DFT results

Within r²SCAN+rVV10, the reaction aniline → NHPh* + H* (by N-H scission, with the H going to the surface's O) on molybdenum (110) surface with an ordered (2×1) oxygen adlayer in three-fold hollows at half-monolayer coverage (lateral cell area: 1.12 nm²) is found to have a Bader net atomic charge of the reacting Mo at the saddle point of 0.34 e, a Bader net atomic charge of the reacting O at the saddle point of -1.17 e, a Bader net atomic charge of the reacting N at the saddle point of -1.25 e and a Bader net atomic charge of the reacting H at the saddle point of 0.59 e.